Simulation summary

amorphous In-Ga-Zn-O (In:Ga:Zn = 5:1:3), O atom (neighbours Zn at 2.00 Å (which has 4 O), In at 2.17 Å (6 O), In at 2.17 Å (5 O), In at 2.20 Å (5 O); 2.75 Å from the defect) at an O vacancy (charge +2; the missing O was bonded to 3 In and 1 Zn; nearest metals In at 2.3 Å, In at 2.3 Å, Zn at 2.6 Å, In at 2.6 Å and In at 3.7 Å), broadening = 1 eV, energy calibrated to expt. ZnO peak by r2SCAN with a full core hole (remark: not checked against measurements; a learned potential made the glass) → O K-edge absorption cross section at the 1st of 4 peaks 0.69 Mb, maximum cross-section σ_max of O K-edge absorption peak 2 of 4 0.64 Mb, peak absorption cross section σ_peak at the oxygen K edge (3rd peak out of 4) 0.85 Mb, peak absorption cross section σ_peak at the oxygen K edge (4th peak out of 4) 0.58 Mb